rubidium lanthanum vanadium oxide (Rb3LaV2O8) (P2_1/m) / r2SCAN shifted to the HSE06 gap / photon energy at which the direct absorption coefficient reaches 1 μm⁻¹ 5.38 eV / theoretical optical absorption onset relative to Eg 0.05 eV / photon energy at which the direct absorption coefficient reaches 10 μm⁻¹ 5.49 eV / direct optical absorption coefficient α at λ = 589 nm 0.00 per μm / photovoltaic efficiency limit of a 0.5 μm film from direct optical transitions 0.0 %
francium nickel iron fluoride (FrNiFeF6) (Imma) / r2SCAN+U shifted to the HSE06 gap / photon energy at which the direct absorption coefficient reaches 1 μm⁻¹ 4.21 eV / theoretical optical absorption onset relative to Eg 0.81 eV / photon energy at which the direct absorption coefficient reaches 10 μm⁻¹ 5.85 eV / direct optical absorption coefficient α at λ = 589 nm 0.00 per μm / photovoltaic efficiency limit of a 0.5 μm film from direct optical transitions 0.5 %